Computed values

α-quartz SiO2 [P3221], P on Si's site next to a vacancy of Si, charge -3, C1 symmetry, local vibrational mode: the 2nd highest of 2 found about its light atoms, mainly a stretch of O-P, in a phonon gap by HSE06 at r2SCAN's lattice (remark: its lab check passed, but had no case like this; further local modes may be missing) => harmonic wavenumber 983 cm-1
diamond cubic Si [Fd-3m], vacancy of Si next to interstitial H, charge -1, C3v symmetry, local vibrational mode: the highest of 2, mainly a stretch of Si-H by r²SCAN (remark: the ground state's spin is unsure) => harmonic wavenumber 2147 cm-1, harmonic wavenumber (64-site cell, one k-point) 2088 cm-1, harmonic wavenumber (D in place of the defect's H) 1543 cm-1, harmonic wavenumber (³⁰Si in place of ²⁸Si at a Si 1.48 Å from the defect's H) 2145 cm-1
hydroxylated α-Al2O3(0001) slab bearing 15.3 bridging OH per square nanometer of surface, band of the O-H stretch of OH bonded to two Al (the lower in wavenumber of 2 such; one mode per cell) at the reacting site before the step O-H* + SiMe3(NMe2) → O-SiMe3* + HNMe2, in-plane cell area of 1.4 nm² by r2SCAN+rVV10 (remark: such values missed their lab check in r2SCAN+rVV10) => harmonic wavenumber 3806 cm-1, anharmonic wavenumber (Morse estimate) 3619 cm-1, harmonic wavenumber with D in place of H 2769 cm-1
hydroxylated m-HfO2(-111) (2.3 terminal OH and 2.3 μ-OH per nm²), band of the O-H stretch of hydrogen-bonded OH bonded to two Hf (the higher in wavenumber of 2 such; one mode per cell) at the reacting site before the step (O)2HfCl2* + H2O → (O)2HfCl(OH)* + HCl (earlier: HfCl4 binds at O-H and loses Cl as HCl, then the grafted group loses Cl as HCl to another O-H), in-plane cell area of 1.3 nm² by rev-vdW-DF2 (remark: such values missed their lab check in r2SCAN+rVV10) => harmonic wavenumber 3296 cm-1
β-silicon nitride [P6_3/m, no. 176], C–C complex (C_N–C_Si), charge +2, C1 but nearly Cs symmetry, local vibrational mode: the 2nd highest of 3 by PBEsol at r2SCAN's lattice => harmonic wavenumber 1304 cm-1
4H-SiC(0001), with one OH on each top Si atom, band of the Si-O stretch of OH bonded to Si (mixed with the motion of the slab's own bonds; 2 modes per cell) at the reacting site before the step O-H* + SiMe3(NMe2) → O-SiMe3* + HNMe2, 1.0 nm² cell by PBEsol (remark: an idealized termination) => harmonic wavenumber (intensity-weighted mean) 846 cm-1